Computed values

monoclinic FO3PSr(001) surface (space group P21/c, monoclinic), film thickness 10.3 Å by r2SCAN+D3(BJ)-ATM -> theoretical band gap 5.72 eV
MgCoAs (space group Pnma), (010) surface, 3.9 Å film by HISS (remark: doubtful) -> theoretical band gap 0.57 eV
PtNi2Ag3O6 (space group C2/m) by PBEsol+DMFT -> theoretical band gap 0.00 eV
KLiBr2 (space group Cmcm), (010) surface, 7.2 Å film by hybrid DFT (HSE06) -> theoretical band gap 5.02 eV